DFT results

[BEEF-vdW on rev-vdW-DF2 geometries] bare WC(0001), ending in W, ordered monolayer of the carboxylic acid C5H10O2 (R-COOH → RCOO* + ½ H2, R = butyl), 5.47 molecules per nm², 2 per cell (remark: not checked against measurements): WF of the uncoated surface = 5.10 eV
[optB88-vdW on rev-vdW-DF2 geometries] bare Ta(110) surface, ordered monolayer of the alkyne C20H38 (R-C≡CH → RCC* + ½ H2, R = octadecyl), 3.72 molecules per nm², 2 per cell (remark: not checked against measurements; noisy by about 0.05 eV): WF of the uncoated surface = 4.99 eV
[rev-vdW-DF2] bare RuO2(110) surface, ordered monolayer of the amine C6H7N (R-NH2 → RNH2*, R = phenyl), 2.55 molecules per nm², 1 per cell (remark: not checked against measurements; r2SCAN+rVV10's magnetism here may be an artefact): WF of the uncoated surface = 5.68 eV
[optB88-vdW on rev-vdW-DF2 geometries] bare ZrN(100), ordered monolayer of the phosphonic acid C8H19O3P (R-PO(OH)2 → RPO3H* + ½ H2, R = octyl), 3.82 molecules per nm², 2 per cell (remark: not checked against measurements; noisy by about 0.05 eV): WF of the uncoated surface = 2.70 eV